DFT results

C14H16Cl2N2O6 in P-1, P = 1.5 GPa / DD-RSH-CAM / calculated energy gap 4.08 eV
MgScAlTe4 in I-4, +1% [110] uniaxial strain, lateral dimensions fixed / HSE06 / calculated energy gap 2.15 eV
Nb4ZrSTe9 in Cm / LDA / calculated energy gap 0.00 eV
Hf4InBi in Cmmm / GAM / calculated energy gap 0.00 eV